DFT results

Si6 Ta2 W1(0 0 1) in C222 (6.5 Å film) was studied in r2SCAN, where its work function equals 4.03 eV.
Vanadium replacing Mo in C2 Cr1 Mo1 in P6₃/mmc (1 in 8) was studied in PBE (remark: doubtful: it includes the strain energy of another functional's geometry), where its substitution energy equals -0.44 eV.